Simulation summary

When CuAu-ordered In₀.₅Ga₀.₅P in P4̄m2 is calculated with PET-MAD-S 1.6 (machine-learned potential), the volume per atom is 22.9 Å³/atom. We ran TPSS on ZrTa₄W₃C₈ in R3m (biaxial ε∥ = -2.4%, (0001) plane) and found that its DOS near EF (about ±0.4 eV) is 0.368 states/eV per atom and its mean in-plane stress σ∥ (positive = tensile) is -13.64 GPa.